Computed values

GGA-PBEsol predicts that tetragonal Tl₂HgSnTe₄ (I4̄2m, tetragonal) has a formation energy of -0.2 eV/atom.

PET-OMat-S (machine-learned potential) gives tetragonal Sc₂RuNi (P4/mmm, tetragonal) a formation energy of -0.6 eV/atom.

MS-B86bl gives cubic ScAgZn₂ (F4̄3m, cubic) (remark: doubtful: it includes the strain energy of another functional's geometry) a formation energy of -0.3 eV/atom.

vdW-DF2 predicts that Y5Bi4Se (I4/m) (remark: doubtful: it includes the strain energy of another functional's geometry) has a formation energy of -1.0 eV/atom.

r2SCAN+D3(BJ) gives monoclinic ScSb₃Se₄Te₂ (Cm, monoclinic) a formation energy of -0.6 eV/atom.

r²SCAN predicts that monoclinic Pb₃GeSi₁₄C₂ (Pm, monoclinic) has a formation energy of 0.4 eV/atom.

GGA-PBEsol predicts that Cu2HfS2Se (C2/m) has a formation energy of -0.9 eV/atom.

r2SCAN+D3(BJ) gives monoclinic SnPt₂STe₃Se₂ (Cm, monoclinic) a formation energy of -0.3 eV/atom.